Compound; Space group; Functional; Bulk modulus B [GPa]
ZnCd7Te8; P3m1; MACE-MPA-0 (machine-learned potential); 35
NaHg2SI; P4/mmm; PET-OMAD-S (machine-learned potential); 26
HfMoCN; P3m1; MACE-MPA-0 (machine-learned potential); 259
In10Al2AsPSb10; P1; MACE-MPA-0 (machine-learned potential); 44
GaAlPSb; P3m1; PET-OMat-S (machine-learned potential); 58
RuPtO4; Cmmm; MACE-MPA-0 (machine-learned potential); 192
Ti3Hf2C2N3; Cm; MACE-MPA-0 (machine-learned potential); 266
RuNiSi4; P4/mmm; PBE; 156